Simulation summary

## bare TiN(100) surface, reaction Cu(dmap)2 → Cu(dmap)* + dmap* (Cu(dmap)2 = bis(1-dimethylamino-2-propoxo)copper), in-plane cell area 1.78 nm²
r2SCAN+rVV10 results
remark: a structure isn't fully relaxed
Bader partial charge on the reacting Ti atom in the transition-state structure: 1.91 e
Bader partial charge on the reacting Cu atom in the transition-state structure: 0.51 e
Bader partial charge on the reacting O atom in the transition-state structure: -1.21 e
Bader partial charge on the reacting N atom in the transition-state structure: -1.04 e